DFT results

| compound | symmetry | method | density of states within about 0.2 eV of the Fermi level [states/eV per atom] |
|---|---|---|---|
| TaNbAu3 | Cmcm | r²SCAN | 0.610 |